Computed values

1. CH<sub>3</sub>CCHCCH* + O* → CH<sub>2</sub>CCHCCH* + OH* step on the (321) surface of Mo: r2SCAN+rVV10//rev-vdW-DF2 (remark: the same calculation in rev-vdW-DF2 missed its lab check) reaction barrier referenced to the separately adsorbed reactants 1.64 eV
2. Langmuir–Hinshelwood step cyclo[CCCH<sub>2</sub>CH<sub>2</sub>CHCHCHCH<sub>2</sub>](a) + O(a) → cyclo[CCCH<sub>2</sub>CH<sub>2</sub>CCHCHCH<sub>2</sub>](a) + OH(a) over Rh(211): r2SCAN+rVV10//rev-vdW-DF2 (remark: the same calculation in rev-vdW-DF2 missed its lab check; the slab's lower magnetic state isn't used) reaction barrier referenced to the separately adsorbed reactants 1.76 eV
3. CH<sub>2</sub>C(CH<sub>2</sub>)CH<sub>2</sub>O* + O* → CH<sub>2</sub>C(CH<sub>2</sub>)CHO* + OH* step on the (10-11) surface of Ru: rev-vdW-DF2 (remark: this method missed its lab check) reaction barrier referenced to the separately adsorbed reactants 1.60 eV
4. the reaction Ir(EtCp)(chd)* + O* → Ir(EtCp)* + cyclo[CH(O)CHCH2CH2CHCH]* on Ir(211), chd: 1,3-cyclohexadiene: r2SCAN+rVV10//rev-vdW-DF2 (remark: the same calculation in rev-vdW-DF2 missed its lab check; the path may rise further; the barrier may be too low, as DFT didn't follow the whole path; a much lower path may exist; only an estimate, as no saddle converged) reaction barrier referenced to the separately adsorbed reactants 2.85 eV